Simulation summary

1. t-HfO2, C interstitial (C_i), in the growth that favours it most: r2SCAN with HSE06 band edges defect formation enthalpy with the Fermi energy at midgap 4.46 eV
2. GaInZnO4 in R3m, no. 160, Ti replacing Zn (TiZn): DD-RSH-CAM (remark: further charges may be stable) FWHM at 300 K of the luminescence from hole capture by a centre of charge +1 0.81 eV
3. Bi2Ti3(01-12) surface in R-3m, no. 166, outermost layer Bi, subsurface Ti: r²SCAN work function Φ 3.96 eV
4. ZB InP, B replacing P (BP): DD-RSH-CAM (remark: further charges may be stable) FWHM at 300 K of the luminescence from hole capture by a centre of charge -2 0.25 eV
5. Ag2CdSiSe2S2 in C2, (110) surface, ending in half a plane of Cd over Se, from the bulk band edges: HSE conduction band minimum below the vacuum level 4.20 eV
6. Si2N2O in Cmc21, no. 36, N-vacancy pair (NO–VO): PBE0 E(+1/+2) - E_VBM 1.23 eV, E(0/+1) - E_VBM 2.27 eV, E(-1/0) - E_VBM 2.49 eV, E(-2/-1) - E_VBM 6.64 eV
7. YAB (YAl3B4O12), Si replacing Al (SiAl): r2SCAN with HSE06 band edges E(0/+1) - E_VBM 6.26 eV, E_CBM - E(0/+1) 1.11 eV, E(-1/0) - E_VBM 6.84 eV, E_CBM - E(-1/0) 0.53 eV
8. NaBr·2H2O in P21/c, no. 14: HSE computed monolayer band gap 5.10 eV
9. Be2Ge2AsP3 in C2, C on P's site, site 2b at 0 0.78 0.5, in the growth that favours it most: r2SCAN with HSE06 band edges formation energy at the VBM for charge state 0 2.48 eV, formation energy at the VBM for charge state -1 2.52 eV
10. V2Ti2C3(1 0 0) surface in C2/m, no. 12, outermost layer a half-occupied layer of C, subsurface Ti: r²SCAN outward relaxation of surface C atoms relative to the slab center -0.16 Å
11. InCu2La2(1 0 0) surface in P4/mbm, no. 127, outermost layer La, subsurface Cu: r²SCAN azimuthally averaged tensile surface stress 0.7 N/m
12. Mg24Er5(1 0 0) surface in I-43m, no. 217, outermost layer 2 Mg, subsurface 2 Er: r²SCAN work function Φ 3.53 eV